Substitutional W on the Mo site (W_Mo) in MoTa2 (P4/nmm) (1 in every 8 substituted) was studied in mBEEF, where its density of states within about 0.4 eV of the Fermi level equals 0.932 states/eV per atom.